Computed values

## hcp lutecium, +2% (0001) biaxial strain
DFT-PBE results
N(E) within ~0.2 eV of EF: 1.713 states/eV per atom
mean carrier speed at the Fermi energy: 2.965 10⁵ m/s
strain energy: 7.679 meV per atom
avg. in-plane stress (+ = tension): 2.111 GPa

## LiAgSb2 [P4/nmm]
DFT-PBEsol results
remark: without LO-TO splitting
highest-frequency Γ mode without LO–TO splitting: 226 1/cm

## rock-salt magnesium monosulfide [Fm-3m]
GW (G0W0@PBE) results
theoretical direct band gap: 5.226 eV

## hcp Ag [P63/mmc], +0.5% biaxial strain in the (0001) plane
DFT-PBEsol results
N(E) within ~0.2 eV of EF: 0.290 states/eV per atom
mean carrier speed at the Fermi energy: 12.83 10⁵ m/s
ħω_p (directional average): 9.004 eV
ωp (basal plane): 8.976 eV
c-axis Drude plasma frequency: 9.060 eV
orientationally averaged ρλ figure of merit: 8.189 10⁻¹⁶ Ω m²
lab value: unstrained Ag (Fm-3m): plasma energy 9 eV (approximate, Drude plasma energy), plasma energy 9.1 eV (300 K, infrared Drude fit), plasma energy 9.01 eV

## cobalt monoaluminide [P2_13], at the lattice parameters of PtAl
DFT-PBE results
N(E) within ~0.2 eV of EF: 1.148 states/eV per atom
near-EF spin polarization: -47.25 %
largest local magnetic moment (spin contribution): 0.905 Bohr magnetons

## LaCo2B2 [I4/mmm], ε_[001] = +2%, uniaxial
DFT-r2SCAN results
N(E) within ~0.2 eV of EF: 0.419 states/eV per atom
ħω_p (directional average): 3.830 eV
ωp (basal plane): 3.640 eV
c-axis Drude plasma frequency: 4.185 eV
orientationally averaged ρλ figure of merit: 14.45 10⁻¹⁶ Ω m²
in-plane ρλ product: 15.78 10⁻¹⁶ Ω m²

## W5Nb3 [R32]
PET-OMat-S (machine-learned potential) results
volume: 17.3 Å³/atom

## RuSiO4 [I4_1md]
DFT (LDA) results
ΔEf: -2.20 eV/atom